Q: What does PET-OMat-S (machine-learned potential) give for Ba3LaAu4 (P4/mmm, No. 123)?
A: The G_VRH is 14.11 GPa, the aggregate Young's modulus Y (VRH) is 37.54 GPa, the elastic stiffness c11 is 62.31 GPa, the elastic stiffness c12 is 25.81 GPa, the elastic stiffness c13 is 22.90 GPa and the elastic stiffness c33 is 64.61 GPa.

Q: What does PET-OMat-S (machine-learned potential) give for Sn3Zn2Te5 (R-3m, No. 166)?
A: The G_VRH is 9.78 GPa, the aggregate Young's modulus Y (VRH) is 27.23 GPa, the elastic stiffness c11 is 53.76 GPa, the elastic stiffness c12 is 37.01 GPa, the elastic stiffness c13 is 31.81 GPa and the elastic stiffness c33 is 68.72 GPa.

Task: estimate the MACE-MPA-0 (machine-learned potential) result for AuFeClBr3 (P1, No. 1) (remark: doubtful: it relaxed to a cell whose proportions differ from the given one's by over 8%).
Answer: G_VRH 1.75 GPa, aggregate Young's modulus Y (VRH) 3.94 GPa, maximum zone-centre phonon frequency ω_max of the modelled cell 384.1 1/cm, polycrystalline Poisson's ratio ν (Hill average) 0.125, isotropic aggregate VP 1.071 km s⁻¹ and polycrystalline shear wave velocity 0.701 km s⁻¹

Task: estimate the SevenNet-l3i5 (machine-learned potential) result for MgCrMn2B4 (Pmmm, No. 47).
Answer: G_VRH 105.8 GPa, aggregate Young's modulus Y (VRH) 269.2 GPa, polycrystalline Poisson's ratio ν (Hill average) 0.272, isotropic aggregate VP 7.969 km s⁻¹, polycrystalline shear wave velocity 4.460 km s⁻¹ and Debye temperature from elastic constants 711.9 K

Task: estimate the DFT-PBEsol result for KPtO6I (P312, No. 149).
Answer: G_VRH 27.19 GPa, aggregate Young's modulus Y (VRH) 70.47 GPa, elastic stiffness c11 172.4 GPa, elastic stiffness c12 88.21 GPa, elastic stiffness c13 21.45 GPa and elastic stiffness c33 47.39 GPa

Q: What does PET-OMAD-S+D3(BJ) (machine-learned potential) give for Ga4PAs3 (Amm2)?
A: The G_VRH is 39.47 GPa, the aggregate Young's modulus Y (VRH) is 100.5 GPa, the polycrystalline Poisson's ratio ν (Hill average) is 0.273, the HV (empirical estimate) is 5.960 GPa, the isotropic aggregate VP is 4.934 km s⁻¹ and the polycrystalline shear wave velocity is 2.756 km s⁻¹.

Q: What does MACE-MPA-0 (machine-learned potential) give for Ti4ZrFe5 (P4/mmm)?
A: The G_VRH is 77.77 GPa, the aggregate Young's modulus Y (VRH) is 202.8 GPa, the elastic stiffness c11 is 319.8 GPa, the elastic stiffness c12 is 83.35 GPa, the elastic stiffness c13 is 112.2 GPa and the elastic stiffness c33 is 294.3 GPa.

Task: estimate the EAM (force field) result for CoAgNi6 (P2/m, No. 10).
Answer: G_VRH 58.64 GPa, aggregate Young's modulus Y (VRH) 154.8 GPa, polycrystalline Poisson's ratio ν (Hill average) 0.320, isotropic aggregate VP 4.939 km s⁻¹, polycrystalline shear wave velocity 2.541 km s⁻¹ and Debye temperature from elastic constants 371.5 K

Task: estimate the PET-MAD-S 1.6 (machine-learned potential) result for MgHgSe2 (P-6m2, No. 187).
Answer: G_VRH 13.72 GPa, aggregate Young's modulus Y (VRH) 37.48 GPa, elastic stiffness c11 81.54 GPa, elastic stiffness c12 60.18 GPa, elastic stiffness c13 34.79 GPa and elastic stiffness c33 43.35 GPa

Q: What does DFT-r2SCAN give for Ra2Sr2SiGe (P-4m2, No. 115) (on the lattice of Ba2Sr2SiGe)?
A: The G_VRH is 11.90 GPa, the aggregate Young's modulus Y (VRH) is 31.34 GPa, the elastic stiffness c11 is 43.77 GPa, the elastic stiffness c12 is 28.36 GPa and the elastic stiffness c13 is 13.26 GPa.

Q: What does SevenNet-0 (machine-learned potential) give for NbFeSb (P63mc, No. 186)?
A: The G_VRH is 35.74 GPa, the aggregate Young's modulus Y (VRH) is 99.26 GPa, the elastic stiffness c11 is 202.9 GPa, the elastic stiffness c12 is 146.3 GPa, the elastic stiffness c13 is 112.7 GPa and the elastic stiffness c33 is 195.6 GPa.

Q: What does PET-OMat-S (machine-learned potential) give for NiAg3Al3 (R3m, No. 160)?
A: The G_VRH is 30.45 GPa, the aggregate Young's modulus Y (VRH) is 82.61 GPa, the elastic stiffness c11 is 134.1 GPa, the elastic stiffness c12 is 76.45 GPa, the elastic stiffness c13 is 66.77 GPa and the elastic stiffness c33 is 178.4 GPa.

Task: estimate the DFT-PBEsol result for Mg3CdBeSeTe4 (Cm, No. 8).
Answer: G_VRH 14.71 GPa, aggregate Young's modulus Y (VRH) 39.42 GPa, polycrystalline Poisson's ratio ν (Hill average) 0.340, isotropic aggregate VP 3.709 km s⁻¹ and polycrystalline shear wave velocity 1.826 km s⁻¹

Task: estimate the MACE-MPA-0 (machine-learned potential) result for YSeS (Cm, No. 8).
Answer: G_VRH 19.69 GPa, aggregate Young's modulus Y (VRH) 53.28 GPa, polycrystalline Poisson's ratio ν (Hill average) 0.353, isotropic aggregate VP 4.449 km s⁻¹, polycrystalline shear wave velocity 2.121 km s⁻¹ and Debye temperature from elastic constants 242.0 K

Q: What does GFN1-xTB (tight binding) give for Ir8Co (I4/mmm, No. 139)?
A: The G_VRH is 91.33 GPa, the aggregate Young's modulus Y (VRH) is 233.2 GPa, the elastic stiffness c11 is 334.3 GPa, the elastic stiffness c12 is 98.78 GPa, the elastic stiffness c13 is 105.2 GPa and the elastic stiffness c33 is 283.5 GPa.

Task: estimate the DFT-r2SCAN result for RbTl3I4 (Cmmm).
Answer: G_VRH 6.00 GPa, aggregate Young's modulus Y (VRH) 15.86 GPa, polycrystalline Poisson's ratio ν (Hill average) 0.321, isotropic aggregate VP 2.034 km s⁻¹ and polycrystalline shear wave velocity 1.045 km s⁻¹

Q: What does PET-OMat-S (machine-learned potential) give for CrRu2 (C2/m)?
A: The G_VRH is 122.9 GPa, the aggregate Young's modulus Y (VRH) is 318.8 GPa, the polycrystalline Poisson's ratio ν (Hill average) is 0.297, the isotropic aggregate VP is 6.305 km s⁻¹, the polycrystalline shear wave velocity is 3.390 km s⁻¹ and the Debye temperature from elastic constants is 477.4 K.

Q: What does SevenNet-0 (machine-learned potential) give for Ti5Ni3 (P4/mmm)?
A: The G_VRH is 27.56 GPa, the aggregate Young's modulus Y (VRH) is 77.79 GPa, the elastic stiffness c11 is 176.2 GPa, the elastic stiffness c12 is 133.6 GPa, the elastic stiffness c13 is 132.1 GPa and the elastic stiffness c33 is 165.4 GPa.

Task: estimate the PET-OMAD-S (machine-learned potential) result for CsCN (Cc, No. 9) (at 0.5 GPa).
Answer: G_VRH 3.41 GPa, aggregate Young's modulus Y (VRH) 9.52 GPa, polycrystalline Poisson's ratio ν (Hill average) 0.394, isotropic aggregate VP 2.531 km s⁻¹, polycrystalline shear wave velocity 1.058 km s⁻¹ and Debye temperature from elastic constants 116.2 K

Q: What does MACE-MPA-0 (machine-learned potential) give for PuPt2 (Fd-3m, No. 227)?
A: The G_VRH is 60.90 GPa, the aggregate Young's modulus Y (VRH) is 161.9 GPa, the elastic stiffness c11 is 220.6 GPa, the elastic stiffness c12 is 127.2 GPa, the elastic stiffness c44 is 72.75 GPa and the polycrystalline Poisson's ratio ν (Hill average) is 0.330.

Task: estimate the SevenNet-l3i5 (machine-learned potential) result for ZrNb2Mn (P4/mmm).
Answer: G_VRH 28.11 GPa, aggregate Young's modulus Y (VRH) 79.03 GPa, elastic stiffness c11 187.6 GPa, elastic stiffness c12 110.2 GPa, elastic stiffness c13 121.9 GPa and elastic stiffness c33 172.0 GPa

Task: estimate the SevenNet-l3i5 (machine-learned potential) result for SrHOBr (C2/m, No. 12).
Answer: G_VRH 9.36 GPa, aggregate Young's modulus Y (VRH) 25.06 GPa, polycrystalline Poisson's ratio ν (Hill average) 0.339, isotropic aggregate VP 3.287 km s⁻¹, polycrystalline shear wave velocity 1.624 km s⁻¹ and Debye temperature from elastic constants 194.9 K

Task: estimate the PET-MAD-S 1.6 (machine-learned potential) result for Ca3Ag3BiP2 (P-6, No. 174).
Answer: G_VRH 34.54 GPa, aggregate Young's modulus Y (VRH) 86.68 GPa, elastic stiffness c11 102.5 GPa, elastic stiffness c12 39.13 GPa, elastic stiffness c13 35.01 GPa and elastic stiffness c33 106.8 GPa

Q: What does DFT-PBEsol give for CdTe (P6422)?
A: The G_VRH is 17.18 GPa, the aggregate Young's modulus Y (VRH) is 45.95 GPa, the elastic stiffness c11 is 65.67 GPa, the elastic stiffness c12 is 31.64 GPa, the elastic stiffness c13 is 39.63 GPa and the elastic stiffness c33 is 73.85 GPa.
Experiment gives CdTe (F-43m) a shear modulus of 14 GPa (polycrystal, 298 K) and a Young's modulus of 38.1 GPa (literature aggregate value).